r²SCAN+rVV10 predicts that CsNbSe₃ (Cmc2₁, no. 36) has a volume of 30.2 Å³/atom.
HSE06 hybrid DFT predicts that MgHF (C2/m, no. 12) has a volume of 15.3 Å³/atom.
HSE06 hybrid DFT predicts that Sr₂ScAsS₂ (I4/mmm, no. 139) has a volume of 24.9 Å³/atom.
r2SCAN meta-GGA predicts that LaP₅ (P2₁/m, no. 11) has a volume of 22.1 Å³/atom.